DFT results

Crystal	Space group	System	Method	Computed band gap [eV]
Sr2Ni2Cu2SiGe	P3m1	1 + 1 superlattice	HSE06	0.00